DFT (PBEsol) gives a neutral Pd vacancy defect in Ca2 Pd6 Sn1 (P-3, #147) (27-atom supercell, referenced to the pure elements) a defect formation enthalpy ΔHf of 1.27 eV.

BEEF-vdW gives the (100) facet of Nb8 Ta1 Ti2 (C2/m, #12) (t_film = 11.6 Å) an E_vac − EF of 3.66 eV.

MS1 predicts that neutral interstitial Ru in Ru1 Sb2 Y6 (P-62m, #189) (27-atom supercell, referenced to the pure elements) (remark: doubtful: it includes the strain energy of another functional's geometry) has a defect formation enthalpy ΔHf of 0.53 eV.

MACE-MPA-0 (machine-learned potential) gives Y5S6 (C2/m) a GH of 44.43 GPa, an E_VRH of 109.5 GPa, an isotropic Poisson ratio (VRH) of 0.233, a longitudinal sound velocity vl (polycrystalline) of 5.524 km s⁻¹, a vt (polycrystal) of 3.260 km s⁻¹ and an elastic Debye temperature θD of 378.1 K.

DFT (PBEsol) gives W substituting for Zr in Mo3 N4 Zr3 (R32, #155) (1/12 substitution) a ΔE_sub of 2.40 eV.

hybrid DFT (HSE06) gives the (100) surface of Bi2Te2Se (P21/m) (12.3 Å film) a surface energy σ of 0.09 J/m2.

MGGAC gives PuP (Fm-3m) a magnetic moment per atom of 2.45 μB/atom. As measured, it has a saturation moment per atom of 0.385 μB (NaCl type, extrapolated to 0 K).

DFT (r2SCAN) predicts that RuFeRhGa (F-43m) has a volume of 13.3 Å3/atom.

DFT (r2SCAN) gives Ga substituting for Pt (site 3 of 3) in Al3 La2 Pt4 Si1 (C222, #21) (1/12 substitution) an a-axis length of 6.177 angstrom, a unit-cell parameter b of 6.096 angstrom, a cell parameter along the c axis of 10.22 angstrom, an average nearest-neighbor distance at the 5-coordinate dopant site of 2.613 angstrom and a change in cell volume per atom of 0.437 %.

r2SCAN+D3(BJ) gives a 2D sheet of Hf2 S3 Se1 (P2₁/m, #11) (1L) a valence band maximum below the vacuum level of 6.36 eV.

rVV10 predicts that Pt3 S1 Se7 Ti1 (Cm, #8) (remark: doubtful: it relaxed to a cell whose proportions differ from the given one's by over 8%) has a N(E) within ~0.4 eV of EF of 0.306 states/eV per atom.

DFT (PBEsol) predicts that Cu6 Ni1 Pt1 (C2/m, #12) (remark: without LO-TO splitting) has a highest phonon wavenumber at q = 0 (without LO–TO splitting) of 259 1/cm.

hybrid DFT (HSE06) predicts that the (001) facet of ruthenium dinitride (Pnnm, #58) (t_film = 6.7 Å) has a surface energy σ of 1.49 J/m2.

hybrid DFT (HSE06) predicts that Br4 Na1 Tl3 (Cmmm, #65) (remark: doubtful: it includes the strain energy of another functional's geometry) has a formation enthalpy of -1.15 eV/atom.

r2SCAN+rVV10 predicts that a neutral Ca vacancy in CaTlTeI (R3m) (28-atom cell, from the pure elements) has a defect formation enthalpy ΔHf of 5.60 eV.

DFT (r2SCAN) predicts that Mg substituting for Ag in Rb2AgFeF6 (Fm-3m) (1 in 4) (remark: not the ground state; doubtful) has a ΔE_sub of -4.97 eV.